VMo$_2$Ge$_2$ (P4/mbm, no. 127) by r²SCAN -> net magnetization 0.00 μB/atom
Bi$_2$TeSe$_6$ (C2, no. 5) by r2SCAN+rVV10 -> net magnetization 0.00 μB/atom